zinc telluride (ZnTe), interstitial H, in the q = -1 charge state; HSE06 (remark: rough, as an atom is too loosely held to be harmonic); bond-stretching force constant k between H and its nearest Zn neighbor: 3.7 eV/Å²; k_stretch(H–Zn) for the 2nd closest Zn atom to H: 3.3 eV/Å²; k_stretch(H–Zn) for the 3rd–4th nearest Zn: -0.1 eV/Å²; longitudinal force constant ΦL(H–Te) for the 2 Te atoms nearest to H: 1.0 eV/Å²; k_stretch(H–Te) for the 3rd–4th nearest Te: 0.9 eV/Å²; k_stretch(H–Te) for the 5th nearest Te: 1.3 eV/Å²